Computed values

compound & space group & method & formation energy per atom [eV atom⁻¹] \\
\hline
monoclinic HgAlGa$_3$Sb$_4$Te & Pm & DFT-HSE06 & -0.26 \\